First-principles data

C15 NbCo2 (+3% (001) biaxial strain) was studied in DFT-PBEsol, where its density of states within about 0.2 eV of the Fermi level equals 1.652 states/eV per atom, its energy relative to the unstrained cell equals 26.69 meV/atom and its mean in-plane stress, positive in tension equals 10.99 GPa.
orthorhombic ordered Mg0.75Zn0.25O (Cmmm, orthorhombic) (+2% (001) biaxial strain) was studied in evGW@r2SCAN, where its calculated band gap equals 6.51 eV.
Within DFT (LDA), trigonal In4P2AsSb (P3m1, trigonal) (pressurized to 4 GPa) is found to have a lowest optical phonon at the zone centre (negative if imaginary) of 23.85 cm⁻¹.
Within HISS, monoclinic ZrTiNb2N2 (Pm, monoclinic) (at the lattice parameters of ZrTiMo2N2) is found to have a density of states within about 0.2 eV of the Fermi level of 0.218 states/eV per atom.
Within optB88-vdW, rhombohedral CsKScInCl6 (R3, rhombohedral) is found to have a volume of 31.4 Å³/atom.
Within DFT (r2SCAN), KAg2PSe4 (I-42m) is found to have a hole mass (harmonic mean over directions) of 0.478 m_e.
ScAuTe2 (R-3m) was studied in OFR2 (remark: doubtful: the gap is so narrow that the bands may be inverted), where its electron effective mass equals 0.26 m_e.
InB3SbAs3 (Pm) was studied in MACE-MPA-0 (machine-learned potential) (remark: without LO-TO splitting), where its highest zone-center phonon equals 431 cm-1.